First-principles data

Crystal & Method & Pb-I distance to the leaving ligand in the reactant [Å] & Total Wiberg-Mayer bond order to the leaving ligand & Relaxed force constant of the bond that breaks [N/m] & Bader charge on the leaving ligand in the reactant [e] & Electronic dissociation energy to unrelaxed fragments [kJ/mol] \\
\hline
the gas-phase reaction PbI4 → PbI3 + I & PBE0-D3(BJ) & 2.745 & 0.87 & 136 & -0.26 & 183 \\